- trigonal Sr₂TeBr₂(11-20) slab [P-3m1, trigonal], 7.1 Å film: TASK electron affinity 0.6 eV
- UNi5 [F-43m], neutral H interstitial, 24-atom cell, Ni-rich: LDA (remark: doubtful: it includes the strain energy of another functional's geometry) defect formation energy -0.3 eV